DFT results

Task: estimate the r2SCAN+rVV10 result for interstitial Pt in rhombohedral Bi2Se3 (R-3m) (remark: this charge state isn't settled).
Answer: Bader charge on Pt for defect charge state q = +2 0.10 e